AlN(10-10) with coadsorbed NH2 and H, one on each first-layer Al and N atom, respectively, Al atom (in C2H8AlN2; bonded to N and C, and to 2 N of the surface) of the adsorbed product of the step N-AlEt2* + N2H4 → N-AlEt(NHNH2)* + C2H6 (earlier: AlEt3 monomer binds at N-H and loses Et as C2H6), surface coverage 1.08 nm⁻²
functional: PBEsol ΔSCF on r²SCAN+rVV10 geometries
remark: its lab check passed, but had no case like this; its calibration, in a metal, may not carry over; the product may have lower forms
core-level Al 2p3/2 binding energy (from the vacuum level of the adsorbate-free surface, calibrated to one measured line): 77.03 eV

bare amorphous Al2O3, surface Al atom (bonded to 3 O, and to C of the adsorbate; 0.1 Å below the adsorbate-free surface's top heavy atom) beside intact adsorbed GaMe3, coverage 0.90 per nm²
functional: r²SCAN ΔSCF on r²SCAN+rVV10 geometries
remark: its lab check passed, but had no case like this; one small patch, and a learned potential made the glass; partly dissociated, with a bond stretched by over 18%; its calibration, in a metal, may not carry over; at best metastable, as a reacted form is lower
core-level Al 2p3/2 binding energy (from the vacuum level of the adsorbate-free surface, calibrated to one measured line): 79.26 eV